First-principles data

BEEF-vdW predicts that trigonal ordered In0.5Al0.5P0.5Sb0.5 [P3m1] (fixed InGaPSb cell) has a computed band gap Eg of 0.00 eV.